Computed values

Within r²SCAN+rVV10, orthorhombic BiInS in Pnma is found to have a rigidity modulus of 18 GPa and an elastic modulus of 45 GPa.